Computed values

Calculations on rhombohedral TlBO₃ in R3̄c with a calculation of effective masses (r2SCAN on HSE06's structure, without spin-orbit coupling) yield a mean hole mass of 1.48 mₑ, a density-of-states mass of the electrons of 0.37 mₑ, an electron mass in the lightest direction of 0.30 mₑ, an electron mass in the heaviest direction of 0.61 mₑ, an electrons' distance to the next band at their edge of 3.46 eV and a density-of-states mass of the holes of 4.17 mₑ.
Calculations on cubic AuNa₃O in Pm3̄m with r2SCAN, averaged at 300 K yield a mean hole mass of 1.30 mₑ.
Calculations on CrSBr in F-43m with r2SCAN+rVV10, averaged at 300 K yield a mean hole mass of 4.78 mₑ.
Calculations on sinoite (disilicon dinitride oxide) with r2SCAN, averaged at 300 K yield a mean hole mass of 2.93 mₑ.
Calculations on orthorhombic PdLiNaS₂ in Imm2 with r2SCAN, averaged at 300 K yield a mean hole mass of 1.22 mₑ.
Calculations on cubic BiBa₃Br₃ in Pm3̄m with r2SCAN+rVV10, averaged at 300 K yield a mean hole mass of 0.37 mₑ.
With r2SCAN, averaged at 300 K, we obtain for orthorhombic zinc gallium selenide (ZnGa₂Se₄) in Pmm2 a mean hole mass of 0.77 mₑ.
With a calculation of effective masses (r2SCAN on HSE06's structure, without spin-orbit coupling), we obtain for monoclinic AgNa₅Sb₂S₆ in Pm a mean hole mass of 1.21 mₑ, a hole mass in the lightest direction of 0.53 mₑ, a hole mass in the heaviest direction of 21.9 mₑ, a density-of-states mass of the holes of 1.73 mₑ, a holes' distance to the next band at their edge of 0.53 eV and a holes' least distance to the next band, among the states near their edge of 0.36 eV.
Calculations on monoclinic sodium antimonite (NaSbO₂) in C2/c with r2SCAN, averaged at 300 K yield a mean hole mass of 1.30 mₑ.
Calculations on BiI3-type vanadium(III) bromide with r2SCAN+rVV10, averaged at 300 K yield a mean hole mass of 7.86 mₑ.
With r2SCAN+U, averaged at 300 K, we obtain for rhombohedral bismuth nickel manganese oxide (Bi₂NiMnO₆) in R3 a mean hole mass of 2.92 mₑ.
When Ga2O3 (β, C2/m) is measured, the electron mass is 0.28 m_e. With a calculation of effective masses (r2SCAN on HSE06's structure, without spin-orbit coupling), we obtain for trigonal gallium oxide (Ga₂O₃) in P3̄m1 a mean hole mass of 2.43 mₑ, a density-of-states mass of the electrons of 0.34 mₑ, an electron mass in the lightest direction of 0.30 mₑ, an electron mass in the heaviest direction of 0.47 mₑ, an electrons' distance to the next band at their edge of 3.06 eV and a density-of-states mass of the holes of 9.54 mₑ.
Calculations on ZrBrCl4 in C2 with r2SCAN, averaged at 300 K yield a mean hole mass of 9.54 mₑ.
Calculations on tetragonal copper iron sulfide (CuFeS₂) in P4̄m2 with r2SCAN+rVV10, averaged at 300 K yield a mean hole mass of 1.62 mₑ.
With r2SCAN+rVV10, averaged at 300 K, we obtain for cubic indium(I) iodide (InI) in Fm3̄m a mean hole mass of 0.24 mₑ.
Calculations on tetragonal Ga₂BaTe₄ in I4̄ with r2SCAN+rVV10, averaged at 300 K yield a mean hole mass of 1.30 mₑ.
Calculations on monoclinic AgP₈I in Pm with r2SCAN, averaged at 300 K yield a mean hole mass of 0.37 mₑ.
Calculations on Sn3Te2Br2 in R-3m with r2SCAN+rVV10, averaged at 300 K yield a mean hole mass of 0.42 mₑ.
With r2SCAN, averaged at 300 K, we obtain for rhombohedral ZnZrB₂O₆ in R3̄ a mean hole mass of 1.39 mₑ.
With r2SCAN, averaged at 300 K, we obtain for orthorhombic MoWSe₄ in Pmma a mean hole mass of 1.02 mₑ.
Experiment gives Bi2Te3 (R-3m) a hole mass of 0.21 m_e (300 K). Calculations on rhombohedral Bi2Te3 in R-3m with r2SCAN, averaged at 300 K yield a mean hole mass of 0.18 mₑ.
With a calculation of effective masses (r2SCAN on HSE06's structure, without spin-orbit coupling), we obtain for tetragonal beryllium sulfide (BeS) in P4₂/mnm a mean hole mass of 0.74 mₑ, a density-of-states mass of the electrons of 0.74 mₑ, an electron mass in the lightest direction of 0.44 mₑ, an electron mass in the heaviest direction of 0.53 mₑ, an electrons' distance to the next band at their edge of 3.14 eV and a density-of-states mass of the holes of 1.89 mₑ.
Calculations on FeP4 in C2/c with PBE, averaged at 300 K yield a mean hole mass of 0.60 mₑ.
With r2SCAN+D4, averaged at 300 K, we obtain for Hf2NbHS6 in P63/mmc a mean hole mass of 0.50 mₑ.